Simulation summary

AlEt3 adsorbed on amorphous SiO2 with 4.1 OH per nm², coverage 0.69 per nm², reacted: split into AlC4H10 (on O) and C2H5 (on Si), 1 Al-C bond opened / r²SCAN+rVV10 (remark: this method missed its lab check; one small patch, and a learned potential made the glass; counts from the monomer, though the vapour can be largely dimers; the surface is metastable, as it has a lower form; other products may be lower) / reactive adsorption energy relative to the gas-phase molecule (negative = exothermic) -1.88 eV
InMe3 adsorbed on Si(100)-(2×1), with one F on each dimer atom, coverage 0.85 per nm², reacted: split into InC2H6F (with F from the surface, unbound) and CH3 (on Si), 1 In-C bond opened / rev-vdW-DF2//r²SCAN+rVV10 (remark: not checked against measurements; other products may be lower) / reactive adsorption energy relative to the gas-phase molecule (negative = exothermic) -1.52 eV
tBuOH adsorbed on bare monoclinic HfO2(-111), coverage 0.76 per nm², reacted: split into C4H9O (on Hf) and H (on O), 1 O-H bond opened / HSE06-D3//r²SCAN+rVV10 (remark: other products may be lower) / reactive adsorption energy relative to the gas-phase molecule (negative = exothermic) -1.98 eV
HF on alpha-Al₂O₃(11̄02) bearing 4.1 singly coordinated OH and 4.1 bridging OH per nm², coverage 0.82 per nm², reacted: split into F (on Al) and H (on O), 1 F-H bond opened / ωB97M-V//r²SCAN+rVV10 (remark: not checked against measurements) / reactive adsorption energy relative to the gas-phase molecule (negative = exothermic) -2.54 eV
Al2Cl6 adsorbed on bare Cu(111), coverage 1.14 per nm², reacted: split into Al2Cl5 (on Cu) and Cl (on Cu), 2 Al-Cl bonds opened / r²SCAN+rVV10 (remark: this method missed its lab check; other products may be lower) / reactive adsorption energy relative to the gas-phase molecule (negative = exothermic) -2.14 eV
F₂/TiN(100), clean surface, coverage 0.86 per nm², reacted: split into 2 × F (on Ti), 1 F-F bond opened / RPBE (remark: the same calculation in r2SCAN+rVV10 missed its lab check) / reactive adsorption energy relative to the gas-phase molecule (negative = exothermic) -8.14 eV